First-principles data

MgCd2Te2S (Imm2); LAK (remark: doubtful: it includes the strain energy of another functional's geometry); energy of mixing from MgCd2S3 and MgCd2Te3 in the Imm2 structure 18.74 meV/atom